First-principles data

compound & system & theory & work function Φ [eV] \\
\hline
In2Se & (001)-cut slab, thickness ≈ 9 Å, Ag substituted for the outermost In & WC & 4.64 \\